Simulation summary

Q: What does PBEsol ΔSCF on r2SCAN+rVV10 geometries give for a surface Ru atom (bonded to 6 Al and 4 Ru, and to C and Co of the adsorbate; level with the adsorbate-free surface's top heavy atom) beside intact adsorbed dicobalt hexacarbonyl tert-butylacetylene on clean RuAl(110) (at a coverage of 1.00/nm²) (remark: its lab check passed, but had no case like this; partly dissociated, with a bond stretched by over 18%; at best metastable, as a reacted form is lower)?
A: The ΔBE(Ru 3d5/2) vs. the substrate peak is 0.28 eV.